{"formula": "Sc2N", "sg": "R-3m, No. 166", "xc": "r2SCAN meta-GGA", "unscreened Drude plasma frequency ħω_p [eV]": 2.57, "minimum unscreened plasma energy over polarizations [eV]": 0.55, "lowest bulk plasmon energy [eV]": 12.89, "total solar absorptance of an opaque surface [%]": 56, "daylight transmittance of a 10 nm film [%]": 53, "hyperbolic bandwidth [eV]": 0.00}
{"formula": "Sr2Cu(BO3)2", "sg": "C2/m, No. 12", "xc": "r2SCAN meta-GGA", "B–O nearest-neighbor distance [Å]": 1.35, "Cu–O nearest-neighbor distance [Å]": 1.94, "Sr–O nearest-neighbor distance [Å]": 2.51}
{"formula": "ZrFeGa5", "sg": "P4/mmm", "xc": "r2SCAN meta-GGA", "Fe–Ga nearest-neighbor distance [Å]": 2.43, "Zr–Ga nearest-neighbor distance [Å]": 2.90}
{"formula": "Ti3S4", "sg": "P6_3/m, No. 176", "xc": "r2SCAN meta-GGA", "bulk modulus K [GPa]": 79}